Simulation summary

1. CHNC adsorbed on Ir(111): rev-vdW-DF2 d_min(C–Ir), adsorbate C to surface Ir 1.96 Å, longest carbon-nitrogen bond length in the adsorbate 1.37 Å, d(C–H) in the adsorbate 1.10 Å
2. CH2CH adsorbed on the Al/Ir-terminated IrAl(110) surface: rev-vdW-DF2 d_min(C–Ir), adsorbate C to surface Ir 2.08 Å, d_min(C–Al), adsorbate C to surface Al 2.30 Å, longest carbon-hydrogen bond length in the adsorbate 1.12 Å, intramolecular C–C bond length of the adsorbed species 1.44 Å